Simulation summary

[r2SCAN+rVV10, averaged at 300 K] InF3 (R-3c, rhombohedral): mean hole effective mass m_h* = 6.58 m_0